Computed values

Compound; Case; Functional; Remark; Mean ICOHP per Br–Ga bond, added Br with 2 Ga neighbours [eV]; Mean ICOBI per Br–Ga bond, added Br with 2 Ga neighbours
GaAs(110) slab, initially bare, with Br surface coverage of 11.8 atoms per square nanometre; simulation cell with a 1.35 nm² cross-section parallel to the surface; r2SCAN+rVV10; "a rebuilt layer, which a real surface needn't reach; from a provisional projection"; -4.07; 0.62